First-principles data

Ba₂NbO₆Ti (space group P4/mmm) | SevenNet-0 (machine-learned potential) | G_VRH 81.03 GPa | Young's modulus E in the Hill approximation 207.0 GPa | elastic stiffness constant C11 261.4 GPa | elastic stiffness constant C12 95.49 GPa | elastic stiffness constant C13 103.6 GPa | elastic stiffness constant C33 268.3 GPa
Bi₄ClO₄P (space group C2/m) | SevenNet-l3i5 (machine-learned potential) | G_VRH 23.57 GPa | Young's modulus E in the Hill approximation 60.19 GPa
InN₂Sc (space group P4/mmm) | GGA-PBEsol | G_VRH 120.3 GPa | Young's modulus E in the Hill approximation 297.5 GPa | elastic stiffness constant C11 372.2 GPa | elastic stiffness constant C12 77.05 GPa | elastic stiffness constant C13 121.8 GPa | elastic stiffness constant C33 308.5 GPa
Ga₄InPSb₄ (space group Cm) | SevenNet-0 (machine-learned potential) | G_VRH 16.81 GPa | Young's modulus E in the Hill approximation 44.60 GPa | isotropic Poisson ratio (VRH) 0.327 | Vickers hardness predicted by an empirical model 2.538 GPa | polycrystalline longitudinal elastic wave velocity vl 3.549 km s⁻¹ | aggregate shear-wave velocity VS 1.800 km s⁻¹